Computed values

crystal  symmetry  method  result  lab value
monoclinic CsAsH  C2/m  TASK  harmonic mean of the directional hole effective masses 0.822 m0  -
cubic LaC₂  Fm3̄m  DFT (r2SCAN)  ρ 5.025 g/cc; avg. NN distance r_NN 2.595 Å; cell parameter a 5.994 Å; avg. NN distance at the C site (4 neighbors) 2.595 Å  density 5 g/cm³ (β, cubic, X-ray), a = 6 Å (β, cubic, high-temperature phase, above 1750 C)